crystal; symmetry; system; theory; remark; result
gallium phosphide (GaP); -; sulfur-hydrogen pair (S(P)–H(i)), charge 0, atom: P with 4 Ga at 2.33 to 2.37 Å, 2.8 Å from the defect; r2SCAN; -; "Bader charge of P (ground state) -0.79 e; change in the Bader charge of P (from the perfect crystal) 0.01 e"
initially bare cubic TaN(100), then modified (added Cl: 5.2 per nm²); -; recoil ejection of Cl from the surface, topmost Cl, bonded to 1 surface Ta atom, initial velocity along the outward normal, 0.77 nm² supercell, T = 0 K; r2SCAN molecular dynamics; "not checked against measurements; r2SCAN probably overstates the slab's magnetism"; "outward kinetic energy left to the Cl once it has escaped (estimated after a recoil of 4.47 eV) 0.16 eV; outward kinetic energy left to the Cl once it has escaped (estimated after a recoil of 6.509 eV) 2.15 eV"
SiH3Cl* → SiH2Cl* + H* on NbSi2(10-12), Si-terminated, 7.8 CH3 nm⁻² precoverage; -; 1.53 nm² of surface per periodic cell; harmonic transition-state theory on RPBE//rev-vdW-DF2; "the surface itself rearranges; the layer rearranges into a higher form than its reference, and a lower one may exist; may include a further rebuilding of the surface"; log10 of the backward rate constant in s⁻¹ (300 °C, per site at unit coverages) 8.5
an extra B atom in amorphous Ni50Ta50; -; relaxed from the largest voids, mean over sites; PBEsol on r2SCAN geometries; "not checked against measurements; a learned potential made the glass"; "solution energy (against bulk B) -0.98 eV; solution energy at the easiest hop's saddle (against bulk B) 0.12 eV"
amorphous oxide with a metal composition of In:Ga:Zn = 3:2:1; -; "O atom (bonded to 2 In and 2 Ga; 3.90 Å from the defect) at an O vacancy holding one H (charge -1; as H on metal; the missing O was bonded to 1 In, 1 Ga and 1 Zn; nearest metals In at 1.9 Å, Ga at 2.0 Å, Zn at 2.4 Å, In at 2.5 Å and Ga at 3.0 Å)"; r2SCAN; "such values missed their lab check; a learned potential made the glass; it may ionize in a larger cell; metals trap two of the electrons, and in HSE06 such forms are almost never as stable as charge +1; includes a lasting rearrangement of the glass"; "quadrupole coupling C_Q of ¹⁷O -3.04 MHz; field-gradient asymmetry η 0.83"
Zn2SnO4 (P4122) with Ti on 3.12% of the Zn sites (7.7×10²⁰ cm⁻³); -; periodic array of neutral dopants, site beside 6 O, at the undoped r2SCAN lattice, no spin-orbit coupling; LAK on r2SCAN geometries; the same calculation in HSE06 missed its lab check; calculated change in the band gap on doping (between the host-like band edges) 0.019 eV
zinc-blende InP; F-43m; interstitial C, in the lowest form on its migration path; HSE06; the same calculation in r2SCAN missed its lab check; "lowest principal value of the elastic dipole (positive if it expands the crystal) (charge 0) 2.2 eV; middle principal value of the elastic dipole (positive if it expands the crystal) (charge 0) 7.4 eV; highest principal value of the elastic dipole (positive if it expands the crystal) (charge 0) 10.7 eV"
Ge4Se3S; P-1, triclinic; tungsten interstitial, ordered alloy; HSE06; "a lower state may be missing; a charge may not be stable; this method missed its lab check on levels"; zero phonon line (electron capture at charge +1) 0.76 eV
amorphous oxide with a metal composition of In:Ga:Zn = 1:1:2; -; "O atom (neighbours Ga at 1.85 Å (which has 4 O), Zn at 1.99 Å (3 O), Zn at 2.07 Å (3 O), Zn at 2.10 Å (4 O); 2.45 Å from the defect) at an O vacancy (charge 0; the missing O was bonded to 1 Ga and 3 Zn; nearest metals Ga at 1.4 Å, Zn at 1.7 Å, Zn at 1.7 Å, Zn at 2.3 Å and Zn at 3.3 Å), broadening = 1 eV, energy calibrated to expt. ZnO peak"; LAK with a full core hole on r2SCAN geometries; "not checked against measurements; a learned potential made the glass"; peak cross-section of the O K-edge absorption (the only peak) 1.03 Mb
Zn-substituted BaTiO3 perovskite (1 Zn replacing Ti, 1 O vacancy, 8-f.u. cell); -; minimum-energy configuration among those examined, no residual stress, sp. gr. Cm; r2SCAN+rVV10; not checked against measurements; "mean bond length of Ba 2.829 Å; shortest bond of Ba 2.734 Å; effective coordination number of Ba 11.4; largest displacement of Ba from its ideal site 0.10 Å; mean bond length of Ti 1.949 Å; shortest bond of Ti 1.752 Å"
amorphous oxide with a metal composition of In:Ga:Zn = 1:2:1; -; "O atom (bonded to 2 In and 2 Zn; 2.86 Å from the defect) at an O vacancy (charge 0; the missing O was bonded to 1 In and 2 Ga; nearest metals Ga at 1.5 Å, Ga at 1.6 Å, In at 2.3 Å, Zn at 2.9 Å and Zn at 2.9 Å)"; LAK on r2SCAN geometries; "such values missed their lab check; a learned potential made the glass; the sign means little, as η is near 1"; quadrupole coupling C_Q of ¹⁷O -1.99 MHz
gas-phase dissociative ionization e⁻ + PdCp(allyl) → Pd(allyl)⁺ + Cp + 2 e⁻; -; -; CCSD(T)//ωB97X-D3(BJ); not checked against measurements; thermochemical threshold energy at 0 K 9.76 eV
shorted capacitor of wurtzite AlN (0001) on Pt(111) and under Ti-ended TiN(111); -; 8 cation planes thick, fcc Pt and rock-salt TiN strained to fit the film, abrupt single-domain model, polarized away from the top interface; RPBE on r2SCAN+rVV10 geometries; not checked against measurements; out-of-plane electric field in the film (negative if it opposes the polarization) 6.8 MV/cm
magnesium- and titanium-codoped wurtzite AlN, with 16.7% and 16.7% of cation sites occupied, respectively; -; (0001) film, -1% biaxial strain, one Al32Mg8Ti8N48 SQS, lowest-barrier unconstrained switching path found, 48 f.u.; HSE06 on r2SCAN+rVV10 geometries; -; calculated band gap (at the transition state) 2.73 eV
V-doped Ge (Fd-3m, 6.8×10²⁰ cm⁻³, 1.56 at.% substitutional V); -; neutral dopants on a regular lattice, r2SCAN cell of the dopant-free crystal, SOC off, L valley used for the CBM; r2SCAN; not checked against measurements; "energy of the conduction valley at Γ relative to the band edge (undoped host) -0.062 eV; change on doping in the energy of the conduction valley at Γ relative to the band edge 0.019 eV; energy of the conduction valley at 0.81 of the way from Γ to X relative to the band edge (undoped host) 0.346 eV; change on doping in the energy of the conduction valley at 0.81 of the way from Γ to X relative to the band edge 0.004 eV"
hydroxylated wurtzite ZnO(0001), with 5.6 bridging OH per nm²; -; "O atom (in C9H21O3Ti; bonded to C and Ti; one of 2 alike) of the adsorbed product of the step O-H* + Ti(OiPr)4 → O-Ti(OiPr)3* + iPrOH, coverage 0.92 per nm²"; PBEsol ΔSCF on r2SCAN+rVV10 geometries; "not checked against measurements; the slab has an unscreened polarization field; the product may have lower forms"; core-level O 1s binding-energy shift (relative to O bonded to C and Ti in gaseous Ti(OiPr)4) -2.98 eV
zinc indium gallium oxide (ZnInGaO4); R3m, rhombohedral; beryllium incorporated on the gallium sublattice, ordered approximant, net defect charge +1 e, 1×10²⁶ defects/m³, e-ph scattering omitted; PBEsol (partly with r2SCAN force constants) + T-matrix and Boltzmann transport; "the same calculation in r2SCAN missed its lab check on dopants that give free carriers; the defect's scattering is probably a little low; the real, disordered material conducts heat much less well"; "mean phonon-defect scattering rate (0.5 THz) 0.033 ns⁻¹; mean phonon-defect scattering rate (1 THz) 0.51 ns⁻¹; mean phonon-defect scattering rate (1.5 THz) 3.8 ns⁻¹; mean phonon-defect scattering rate (2 THz) 67 ns⁻¹; mean phonon-defect scattering rate (3 THz) 91 ns⁻¹; mean phonon-defect scattering rate (4 THz) 67 ns⁻¹"
clean Ta(110) surface; -; "Pt atom (in C8H13Pt; bonded to 3 C, and to 4 Ta of the surface) of reacted Pt(MeCp)Me3 (split into C8H13Pt (on Ta) and CH3 (on Ta)), 0.81 nm⁻² coverage"; r2SCAN ΔSCF on r2SCAN+rVV10 geometries; "its lab check passed, but had no case like this; its calibration, in a metal, may not carry over; other products may be lower; less sure for a transition metal in a compound"; core-level Pt 4f7/2 binding energy (from the Fermi level, calibrated to one measured line) 72.46 eV
4H-SiC; P63mc; Cl on C's site next to P on Si's site, 4H polytype, charge +1, spin 1/2, on the hexagonal site of C and the hexagonal site of Si, about Cs symmetry, nucleus: Si with 3 C at 1.83 Å and 1 Cl at 2.46 Å, with the most spin; HSE06; the isotropic part lacks core polarization; "isotropic ²⁹Si hyperfine coupling a -99.2 MHz; axial ²⁹Si hyperfine coupling b (A∥ = a + 2b) -43.6 MHz"
MFM capacitor at V = 0 (film: Pca21 Hf0.5Zr0.5O2 (001), both electrodes: RuO2 (100) with O termination); -; 8 cation planes thick, ordered alloy, rutile RuO2 strained to fit the film, abrupt single-domain model, polarization counted from cubic fluorite, with 1/2 O added for each outermost cation at its top interface, polarized toward the top interface; HSE06 band edges on the r2SCAN+rVV10 line-up; this method missed its lab check; "electron barrier (interface that the polarization points away from) 4.06 eV; electron barrier (interface that the polarization points toward) 4.51 eV; hole barrier (interface that the polarization points away from) 1.74 eV; hole barrier (interface that the polarization points toward) 1.29 eV"
gaseous SbMe2(tBu); -; name: (tert-butyl)dimethylantimony; ωB97M-V without VV10//ωB97X-D3(BJ); not checked against measurements; mean static electronic polarizability 18.1 Å³
amorphous oxide with a metal composition of In:Ga:Zn = 1:4:1; -; "O atom (bonded to 2 Ga and 1 Zn; 3.62 Å from the defect) at interstitial H (charge +1; as a hydroxyl; nearest metals Ga at 2.4 Å, Ga at 2.4 Å, Ga at 2.8 Å, Zn at 3.0 Å and Ga at 3.1 Å)"; r2SCAN; "such values missed their lab check; a learned potential made the glass"; "quadrupole coupling C_Q of ¹⁷O 5.85 MHz; field-gradient asymmetry η 0.72"
amorphous In-Zn oxide (In:Zn = 5:1); -; "In atom (bonded to 6 O; 3.92 Å from the defect) at an O vacancy with one H 3.7 Å away (charge -1; as H on metal; the missing O was bonded to 3 In; the metals nearest to the vacant site are In at 1.9 Å, In at 2.0 Å, In at 2.4 Å, In at 2.7 Å and Zn at 4.0 Å)"; r2SCAN; "such values missed their lab check, which had only other elements; a learned potential made the glass; the structure isn't a minimum in HSE06; it may ionize in a larger cell; metals trap two of the electrons, and in HSE06 such forms are almost never as stable as charge +1"; "quadrupole coupling C_Q of ¹¹⁵In 139 MHz; field-gradient asymmetry η 0.08"
otherwise Cl-passivated Ge(001)-2×1 surface; -; reaction SbH3(g) → SbH2* + H* (dissociative adsorption) at the two atoms of one dimer (bare Ge and bare Ge), cell cross-section 2.56 nm² parallel to the surface; HSE06-D3(BJ)//r2SCAN+rVV10 with a ωB97M-V cluster correction; not checked against measurements; "adsorption energy before reaction (negative if bound) -1.41 eV; reaction energy (from the separated reactants to the product) -2.28 eV"
gaseous CF2ICF2I; -; name: tetrafluoro-1,2-diiodoethane; binary-encounter-Bethe (BEB) theory on G0W0 levels//ωB97X-D3(BJ); this method missed its lab check; peak total electron-impact ionization cross section 17.2 Å²
dissociation of adsorbed SiFI3 into adsorbed SiI3 and adsorbed F on the Si-terminated (021) surface of ZrSi2 (c < a < b setting); -; -; RPBE//rev-vdW-DF2; "the path may rise further; only an estimate, as no saddle converged; further bonds break past the saddle"; energy of the transition state relative to the gas-phase reactant 0.25 eV
Ti adatom on Si/Ti-terminated C54 TiSi2(100); -; as-cut bulk termination, a the shortest axis, c the longest axis; r2SCAN; "not checked against measurements; a lower path may exist; may depend on the cell's size; uses lower magnetic states in which it wasn't relaxed; this ideal face wouldn't be stable in equilibrium; the path runs obliquely to this direction"; "Vineyard attempt frequency (across [0-11]) 220 THz; magnitude of the saddle's imaginary frequency (across [0-11]) 2.5 THz"
baddeleyite (ZrO2); -; magnesium incorporated on the zirconium sublattice, M_tot = 0 μ_B at q = 0, M_tot = 1 μ_B at q = -1; HISS; "a lower electronic state was found; one charge is never the lowest (negative U); one vibration describes it poorly; the host also self-traps holes; from an extrapolated curve; such barriers missed their lab check, and real ones can be far lower"; Marcus capture barrier (hole capture at charge -1) 0.23 eV
IrAl; Pm-3m; Ti migration by the vacancy mechanism, on Al's site, paired with a vacancy of Al; PBEsol on r2SCAN geometries; the same calculation in r2SCAN missed its lab check; activation energy of diffusion at a fixed vacancy concentration 3.38 eV
Ba- and Mo-codoped o-ZrO2 (Pca2₁), Ba at 3.12% and Mo at 3.12% of the cation sublattice; -; 0 GPa, one Zr30BaMoO64 quasirandom supercell, spatially uniform +P to −P switching, cross-plane oxygen motion through Pbcm; r2SCAN; not checked against measurements; "switching barrier 130.6 meV per formula unit; energy of the reversed state relative to the start, with the dopants left in place 0.2 meV per formula unit; spontaneous polarization (half the charge switched along c) 73.8 μC/cm²"
polar orthorhombic (Pca21) HfO2 with Tb on 6.25% of the cation sites and compensating vacancies on 1.56% of the O sites; -; stress-free, one quasi-random Hf30Tb2O63 cell, uniform polarization reversal through the tetragonal structure; PBEsol; "the same calculation in r2SCAN+rVV10 missed its lab check; the tetragonal structure is distorted; real films switch at far lower fields"; "intrinsic coercive field from the path's steepest slope (forward) 15.5 MV/cm; intrinsic coercive field from the path's steepest slope (backward) 11.6 MV/cm"
reaction Si2H6* → 2 SiH3* on Rh(211) precovered with 1.7 hfac per nm²; -; 1.78 nm² cell, hfac: hexafluoroacetylacetonate; RPBE//rev-vdW-DF2; "the layer has a lower arrangement that the search missed; the layer rearranges into a higher form than its reference, and a lower one may exist; the search may have missed a lower arrangement of the layer; the path may rise further; only an estimate, as no saddle converged"; energy of the transition state relative to the gas-phase reactant 1.11 eV